Calculated properties

Formula, Symmetry, experiment, Functional, Result
ZnFe2(SeO4)4, P-1, -, r2SCAN+U, density 3.27 g/cm³; energy above competing phases 24 meV/atom
Al2Si2O7, P43212, Al2Si2O7 (metakaolinite): density 2.6 g/cm³ (298 K), r²SCAN, density 3.60 g/cm³; cohesive energy 6.26 eV/atom
HfPt6Sn, P4/mmm, -, r²SCAN, density 18.80 g/cm³; energy above competing phases 12 meV/atom; cohesive energy 6.23 eV/atom; states at Fermi level 0.22 per eV per atom
WTeSe, R3m, -, r2SCAN+rVV10, density 9.34 g/cm³; energy above competing phases 48 meV/atom; cohesive energy 4.85 eV/atom
LiCu15B16OSe31, P1, -, r2SCANh, density 5.60 g/cm³
Sc5Hf5C2N8, R-3m, -, r²SCAN, density 8.92 g/cm³; energy above competing phases 14 meV/atom; cohesive energy 7.21 eV/atom; states at Fermi level 0.16 per eV per atom
TlLaO2, R-3m, -, r²SCAN, density 8.08 g/cm³; energy above competing phases 112 meV/atom; cohesive energy 5.36 eV/atom
Zn7AuTa16O48, C2/m, -, r2SCANh, density 8.64 g/cm³; energy above competing phases 29 meV/atom
CaMgSe2, Fd-3m, -, r2SCAN+rVV10, density 4.02 g/cm³; energy above competing phases 20 meV/atom; cohesive energy 4.24 eV/atom
Na9Ni5Sn5O19, P1, -, r2SCAN+U, density 5.41 g/cm³; energy above competing phases 31 meV/atom
TiCd2, C2/m, -, r2SCAN+rVV10, density 7.73 g/cm³; energy above competing phases 128 meV/atom; cohesive energy 2.47 eV/atom; states at Fermi level 0.60 per eV per atom
Mg4TeSe3, Pm-3m, -, r2SCAN+rVV10, density 4.39 g/cm³; energy above competing phases 56 meV/atom; cohesive energy 3.54 eV/atom
AgHgCdGaS4, Pc, -, r²SCAN, density 5.44 g/cm³; energy above competing phases 9 meV/atom; cohesive energy 2.95 eV/atom
Lu3AsSe3, I4132, -, r²SCAN, density 7.67 g/cm³; energy above competing phases 6 meV/atom; cohesive energy 5.32 eV/atom
Sc2TaS6, C2/m, -, r2SCAN+D4, density 4.12 g/cm³; energy above competing phases 194 meV/atom; states at Fermi level 0.32 per eV per atom
SnSi9, P2/c, -, r2SCAN+rVV10, density 2.90 g/cm³; energy above competing phases 49 meV/atom; cohesive energy 4.63 eV/atom